Calculated properties

DFT-PBEsol gives Ta5Au in Cmmm a mean atomic volume of 17.4 Å^3/atom.
DFT-HSE06 gives ordered Ba0.5Sr0.5AgSbSe3 in Pm a mean atomic volume of 27.7 Å^3/atom.